Computed values

Within HSE06, SrHgF₄ [#63] is found to have a calculated Eg (direct) of 3.369 eV.

GaBSi4As2 [I-4] was studied in LAK, where its calculated Eg (direct) equals 0.591 eV.

Within HSE06, Ba₄Zr₃S₁₀ [#139] (under uniaxial strain of -1.5% in the [110] direction) is found to have a calculated Eg (direct) of 1.491 eV, an E_strain of 1.650 meV per atom and a uniaxial stress (tension positive) of -1.345 GPa.

PbTe [#194] (under uniaxial strain of +1% in the [0001] direction) was studied in r2SCAN, where its calculated Eg (direct) equals 0.548 eV. When unstrained PbTe (rocksalt, Fm-3m) is measured, the smallest direct gap is 0.32 eV (300 K, direct).

Within PBE0-1/3, C₂₂H₁₄N₂O₂S [#15] ((100) in-plane biaxial strain of +0.8%) is found to have a calculated Eg (direct) of 3.835 eV.

C₄H₈N₃O₄As [#1] (under 1 GPa) was studied in r2SCAN+D3(BJ), where its calculated Eg (direct) equals 3.735 eV.

Zr₄PdPtNi₂Si₄ [#6] was studied in HSE03, where its calculated Eg (direct) equals 0.932 eV.

MgTlAlTe₄ [#82] was studied in HSE06, where its calculated Eg (direct) equals 1.495 eV and its hole eff. mass (directional harmonic avg.) equals 0.304 m_e.

AuSb₃O₆ [#10] was studied in r2SCAN0, where its calculated Eg (direct) equals 2.507 eV.

Nb₂Ir₂GaBi [#122] was studied in HSE12s, where its calculated Eg (direct) equals 1.124 eV, its hole eff. mass (directional harmonic avg.) equals 0.550 m_e, its Voigt–Reuss–Hill shear modulus equals 77.65 GPa, its aggregate Young's modulus Y (VRH) equals 205.0 GPa, its elastic constant C11 equals 282.5 GPa and its elastic constant C12 equals 146.5 GPa.

Mg₂ZnS₂Te [#36] was studied in HLE17, where its calculated Eg (direct) equals 3.355 eV.

Ba₂MgSO₆ [#225] was studied in GW (G0W0@PBE), where its calculated Eg (direct) equals 3.457 eV.

Within B3PW91, La₂YScO₆ [#187] (under uniaxial strain of -3% in the [0001] direction, other dimensions fixed) is found to have a calculated Eg (direct) of 3.415 eV.

Within HSE06, Ge₂S₅ [#12] is found to have a calculated Eg (direct) of 2.138 eV.

HfSnPt2S8 [C2/m] was studied in HSE06, where its calculated Eg (direct) equals 1.774 eV.

Within TASK, C₆H₁₁NSe₅ [#1] is found to have a calculated Eg (direct) of 2.071 eV.

Within LDA, Sr2CoVO6 [Fm-3m] is found to have a calculated Eg (direct) of 0.298 eV.

SbAs3Te6 [P21/m] was studied in HSE06, where its calculated Eg (direct) equals 0.837 eV.

Within HSE06, In₆MoO₁₂ [#148] is found to have a calculated Eg (direct) of 3.820 eV.

BaBe₂CdB₂O₆F₂ [#147] was studied in DD-r2SCANH, where its calculated Eg (direct) equals 8.428 eV.

MgZnBiSbN₄ [#7] ((001) in-plane biaxial strain of +2%) was studied in r2SCAN, where its calculated Eg (direct) equals 1.808 eV.

Within r2SCAN+D3(BJ), Hf₃Ti₃S₂Se₁₀ [#8] is found to have a calculated Eg (direct) of 0.161 eV.

MgHg₅S₆ [#21] was studied in HSE06, where its calculated Eg (direct) equals 1.042 eV and its hole eff. mass (directional harmonic avg.) equals 0.255 m_e.

HfSe₂I₂ [#2] was studied in HSE06+D3, where its calculated Eg (direct) equals 2.138 eV.

Within TASK, Si2N2O [Cmc21] (+2.4% shear strain between [100] and [010]) is found to have a calculated Eg (direct) of 7.396 eV.

Within HSE06, Sr₄Hf₃TiO₁₁ [#6] (remark: doubtful) is found to have a calculated Eg (direct) of 1.073 eV.

Pb₅ZnSe₆ [#12] (under uniaxial strain of +3% in the [001] direction) was studied in HSE12, where its calculated Eg (direct) equals 1.349 eV.

Within HSE06, CaTeF₆ [#12] is found to have a calculated Eg (direct) of 5.739 eV.

scheelite-type BaWO₄ (under uniaxial strain of -1.2% in the [001] direction) was studied in mBEEF, where its calculated Eg (direct) equals 5.165 eV.

Within AM05, Ca2LuSbO6 [C2/m] is found to have a calculated Eg (direct) of 3.643 eV.

ordered HfSn₀.₅Ge₀.₅O₄ [#119] (under +2.25% shear between [110] and [001]) was studied in HSE06, where its calculated Eg (direct) equals 5.079 eV.

ordered NaInAs₀.₇₅P₀.₂₅ [#1] was studied in r2SCAN+rVV10, where its calculated Eg (direct) equals 0.749 eV.